DFT results

| Compound | Space group | System | Theory | Remark | Surface energy per unit area [J m-2] |
|---|---|---|---|---|---|
| Ba$_{2}$SeTe | Pmmn, #59 | (100) surface plane, slab thickness = 11.9 Å | HSEsol | doubtful: it includes the strain energy of another functional's geometry | 0.63 |
| WPd$_{2}$ | Immm, #71 | (100) surface plane, slab thickness = 5.5 Å | DFT-HSE06 | doubtful: it includes the strain energy of another functional's geometry | 2.15 |